Computed values

When a hole in rutile SnO2 at strains of +0.7% and 0% is calculated with VASP (tuned hybrid, single points), the self-localization energy is 0.279 eV, the migration barrier is 0.360 eV and the optical depth of the trap is 1.80 eV.